How well do first-principles methods describe PuBr3-type AmBr3?

Density
- calculated, r²SCAN+rVV10: 6.8 g/cm³
- measured: 6.85 g/cm³ (orthorhombic, 298 K)
- measured: 6.83 g/cm³ (orthorhombic, 298 K)
- measured: 6.79 g/cm³ (orthorhombic, 298 K)